Simulation summary

MS1 run on L12 YPd3, (111) facet, film 4.7 angstroms in thickness (remark: doubtful: it includes the strain energy of another functional's geometry) finished: surface energy σ = 1.40 J/m²
HSE06 run on MgZrPdCu [F-43m, cubic], (110) facet, film 6.8 angstroms in thickness (remark: doubtful: it includes the strain energy of another functional's geometry) finished: surface energy σ = 1.41 J/m²